Pd1 Sb2 Zr1 (100) (#129), slab thickness = 8.5 Å; HSE12s+SOC; density of states within about 0.2 eV of the Fermi level: 0.517 states/eV per atom
InCoTiSe3 (P21/m), neutral In interstitial, 36-atom cell; HSE06; density of states within about 0.4 eV of the Fermi level: 0.105 states/eV per atom; spin polarisation near the Fermi level: -37.50 %; net spin moment of the cell: 10.82 μB; largest spin moment on one atom: 2.037 μB
Sc4 Se1 Te4 (#12), point defect Br_Te (5-fold site), 1-in-12 replacement; MACE-MPA-0 (machine-learned potential); substitution energy: 0.02 eV
In1 Mg5 (100) (#38), slab thickness = 8.1 Å; PBEsol; calculated band gap: 0.00 eV
S3 Se1 Sn1 Zr1 (#8); r2SCAN+D3(BJ); calculated smallest direct gap: 0.871 eV
RuCo2Ni2Al5 (P4mm), (110) surface, 4.1 Å film; PBEsol; work function: 4.82 eV
Ba5Nb4O15 (P-3m1), Ni substituting for Nb (3-fold site), 1 in 4; HSE06; calculated widest gap near the Fermi level: 1.089 eV; calculated gap between filled and empty levels: 1.089 eV; net spin moment of the cell: 1 μB; largest spin moment on one atom: 0.442 μB [experimental value: undoped Ba5Nb4O15 (P-3m1): band gap 3.8 eV]
Ni3 W4 (#1), point defect Ti_W (site 2 of 4), 1-in-16 replacement; r²SCAN (remark: doubtful: the cells may differ in a second way, such as a distortion that only some of them made, so their differences needn't come from the stated change); substitution energy: -0.79 eV
Ga1 Mg4 Rh1 (#140), point defect Cd_Ga, 1-in-4 replacement; OFR2; density of states within about 0.4 eV of the Fermi level: 0.399 states/eV per atom
Ti2TaMoCo8 (Pmm2); v2-sregTM; density of states within about 0.4 eV of the Fermi level: 1.411 states/eV per atom; spin polarisation near the Fermi level: -19.47 %; largest spin moment on one atom: 0.650 μB
Au5 In1 Mn1 (#123), point defect Sn_In, 1-in-4 replacement; r²SCAN; lattice constant a: 4.029 Å; lattice constant c: 8.247 Å; mean distance from the doped site to its 8 nearest neighbours: 2.873 Å; change in volume per atom: 0.234 %
Co1 Hf3 Si3 (#12), point defect Al_Si (next to 3 Co, 5 Hf and 1 Si), 1-in-18 replacement; r²SCAN; density of states within about 0.4 eV of the Fermi level: 0.479 states/eV per atom